At the HSE06 + one-dimensional multiphonon theory level, the V_N-Mg_Ga associate in GaN (total magnetic moment 1 μB for q = +1 and 0 μB for q = 0) (remark: one charge is never the lowest (negative U); other routes probably dominate; such values missed their lab check badly, and real capture can be far faster) shows a direct multiphonon electron capture cross-section at 300 K, charge state +1 of 3.2e-19 cm², a direct multiphonon electron capture cross-section at 150 K, charge state +1 of 1.3e-20 cm², a direct multiphonon electron capture cross-section at 450 K, charge state +1 of 4.3e-18 cm², a direct multiphonon electron capture coefficient at 300 K for the defect in charge state +1 of 8.5e-12 cm³/s and an E_a of the electron capture cross section around 300 K, defect initially in charge state +1 of 0.16 eV.

According to r2SCAN + one-dimensional multiphonon theory with HSE06 coupling, the H_i-Ca_Hf associate in m-HfO2 (total magnetic moment 1 μB for q = 0 and 0 μB for q = -1) (remark: one charge is never the lowest (negative U); the host also self-traps holes; from an extrapolated curve; such values missed their lab check badly, and real capture can be far faster) has a direct multiphonon-emission cross section for valence-band hole capture at 300 K, q = -1 of 1.4e-15 cm².

According to HISS + one-dimensional multiphonon theory with HSE06 coupling, Sc_Si in zinc-blende SiC (total magnetic moment 1 μB for q = 0 and 0 μB for q = -1) (remark: other routes probably dominate; such values missed their lab check badly, and real capture can be far faster) has a direct multiphonon electron capture cross-section at 300 K, charge state 0 of 1.3e-21 cm².

At the DD-r2SCAN + one-dimensional multiphonon theory with HSE06 coupling level, Cd_Ga in monoclinic Ga2O3 (6-fold O-coordinated Ga site, mean distance 2.00 Å, total magnetic moment 1 μB for q = 0 and 0 μB for q = -1) (remark: the host also self-traps holes; from an extrapolated curve; near or past the s-wave limit, so it only shows fast capture; such values missed their lab check badly, and real capture can be far faster) shows a direct multiphonon-emission cross section for valence-band hole capture at 300 K, q = -1 of 1.3e-14 cm².

According to HSE06 + one-dimensional multiphonon theory, the F_i-Si_Ga associate in InGaZnO4 in P2/m (ordered-cation model, N↑ − N↓ equivalent to 1 μB at q = +1 and 0 μB at q = 0, q = 0 not in its lowest-energy configuration but a metastable one) (remark: the same atoms are lower as another defect; one vibration describes it poorly; other routes probably dominate; such values missed their lab check badly, and real capture can be far faster) has a direct multiphonon electron capture cross-section at 300 K, charge state +1 of 7.2e-16 cm², a direct multiphonon electron capture cross-section at 150 K, charge state +1 of 6.8e-16 cm², a direct multiphonon electron capture cross-section at 450 K, charge state +1 of 7e-16 cm², a direct multiphonon electron capture coefficient at 300 K for the defect in charge state +1 of 1.7e-08 cm³/s and an E_a of the electron capture cross section around 300 K, defect initially in charge state +1 of 0.00 eV.